First-principles data

Formula; Space group; Case; Theory; Remark; CBM energy above the H⁺/H₂ level at pH 7 (HSE06) [eV]; Depth of the valence band edge below the water oxidation level at pH 7 with the HSE06 hybrid functional [eV]; HSE06 limiting driving force for water splitting at pH 7 on the most stable surface [eV]
rutile SnO2; P42/mnm; (110) surface; band alignment (HSE06, as a correction to r2SCAN+rVV10); -; -2.08; 3.98; -2.08
CsRbSn₂O₃; R3̄m; (0001) surface plane; band alignment (HSE06, as a correction to r2SCAN+rVV10); -; 2.99; -2.63; -2.63
GaAlSb₂; R3m; (112̄0) surface plane; band alignment (HSE06, as a correction to r2SCAN+rVV10); -; 0.29; -0.30; -0.30
Cu₂CdSiTe₂S₂; C2; (100) surface plane; band alignment (HSE06, as a correction to r2SCAN+rVV10); -; 0.62; -0.19; -0.19
AgCdAlTe₃; Cm; (010) surface plane; band alignment (HSE06, as a correction to r2SCAN+rVV10); -; 0.24; -0.03; -0.03
ScHI₂; P6₃/mmc; (0001) surface plane; band alignment (HSE06, as a correction to r2SCAN+rVV10); -; 1.06; 0.51; 0.51
cubic SrTiO3; Pm-3m; (110) surface; band alignment (HSE06, as a correction to r2SCAN+rVV10); -; 0.25; 1.87; 0.25
cubic bismuth stannate; -; (110) surface plane; band alignment (HSE06, as a correction to r2SCAN+rVV10); the crystal distorts in a learned potential; 0.99; 1.62; 0.99